{"compound": "α-cristobalite SiO2(101) with a single-silanol density of 4.9 nm⁻²", "system": "band of the Si-O stretch of OH bonded to Si (mixed with the motion of the slab's own bonds; 4 modes per cell) at the reacting site before the step Mg-O-H* + HfCl4 → Mg-O-HfCl3* + HCl (earlier: MgCp2 binds at O-H and loses Cp as CpH, then H2O replaces the grafted group's Cp with OH, releasing CpH), computational cell 1.6 nm² in area", "method": "rev-vdW-DF2", "remark": "such values missed their lab check in r2SCAN+rVV10; other bonds also changed, which the equation doesn't show", "harmonic wavenumber (intensity-weighted mean) [cm-1]": 876}